Calculated properties

Calculations on hexagonal In₂NiY₆ [P6̄2m] with r2SCAN meta-GGA yield a DOS at EF of 0.72 per eV per atom.
Calculations on monoclinic C₈H₈CoN₄O₂S₂ [P2₁/c] with r2SCAN+rVV10 yield a C–H nearest-neighbor distance of 1.08 Å, a C–N nearest-neighbor distance of 1.17 Å, an O–N nearest-neighbor distance of 1.30 Å, a C–S nearest-neighbor distance of 1.63 Å and a Co–N nearest-neighbor distance of 1.99 Å.
With r2SCAN meta-GGA, we obtain for tetragonal AlPt₂MgSr [I4̄m2] a Vzz(Sr) of 5.56 ×10²¹ V/m², an asymmetry parameter η of the Sr EFG tensor of 0.00, an unsigned quadrupole coupling constant (QCC) of Sr of 41.0 MHz, a highest Sr NQR frequency of 6.84 MHz, a Vzz(Mg) of 0.73 ×10²¹ V/m² and an asymmetry parameter η of the Mg EFG tensor of 0.00.
Calculations on monoclinic Al₂Pd₈Se [C2/m] with r2SCAN meta-GGA yield an optical absorption per unit volume of a small spherical particle in water between 400 and 700 nm of 18 μm²/μm³ and an optical absorption per unit volume of a small spherical particle in water between 700 and 1350 nm of 6.0 μm²/μm³.
With r2SCAN+rVV10, we obtain for monoclinic SnLa₄SbS₂ [P2/m] a S-3p N(EF) per eV per S atom of 0.049.
With r2SCAN meta-GGA, we obtain for orthorhombic Ga₃LaGe [Cmcm] an optical absorption per unit volume of a small spherical particle in water between 400 and 700 nm of 9.6 μm²/μm³ and an optical absorption per unit volume of a small spherical particle in water between 700 and 1350 nm of 3.7 μm²/μm³.
Calculations on TiV3Al2C2 [P3m1] with r2SCAN meta-GGA (remark: metallic, and in good metals electrons carry most of the heat) yield a B/G ratio of 1.28, a speed of longitudinal sound waves of 8.70 km/s, a speed of sound (transverse waves) of 5.38 km/s, an average speed of sound of 5.93 km/s, a θ_Debye of 766 K and a minimum lattice thermal conductivity of 2.0 W/m·K.
Calculations on monoclinic KCeCO₇P [P2₁] with r2SCAN meta-GGA yield a ΔHf of -2.52 eV atom⁻¹.
With HSE06 hybrid DFT, we obtain for triclinic Ti₁₁LaO₂₀ [P1̄] a calculated E_gap of 1.29 eV.
Calculations on hexagonal InAuPr [P6̄2m] with r2SCAN meta-GGA yield a number of 5d electrons per praseodymium atom in filled states of 2.2, an occupied Pr 5d band centre relative to EF of -2.35 eV, a number of 5d electrons per gold atom in filled states of 9.5, an occupied Au 5d band centre relative to EF of -5.06 eV, a number of 5s electrons per indium atom in filled states of 1.2 and an occupied In 5s band centre relative to EF of -5.70 eV.
With r2SCAN meta-GGA, we obtain for CoRh2Ga3 [P4/mmm] a Co-3d N(EF) per eV per Co atom of 0.52, a Rh-4d N(EF) per eV per Rh atom of 0.28, a Ga-4s N(EF) per eV per Ga atom of 0.031 and a Ga-4p N(EF) per eV per Ga atom of 0.13.
With r2SCAN meta-GGA, we obtain for hexagonal FeMn₃W₂ [P6₃/mmc] an atomic volume of 13.0 A^3/atom.